{"compound": "SrCaSn", "space_group": "Pnma, #62", "system": "temperature: 600, doping: 18", "method": "r2SCAN with spin-orbit coupling", "conductivity mass with 10¹⁸ electrons per cm³ at 600 K [mₑ]": 0.31, "peak power factor with electrons at 600 K for 10 fs [μW/(cm K²)]": 24.5, "peak power factor with electrons at 600 K for 10 fs along the best axis [μW/(cm K²)]": 31.2, "conductivity mass with 10¹⁸ holes per cm³ at 600 K [mₑ]": 0.83, "peak power factor with holes at 600 K for 10 fs [μW/(cm K²)]": 11.3, "peak power factor with holes at 600 K for 10 fs along the best axis [μW/(cm K²)]": 26.4}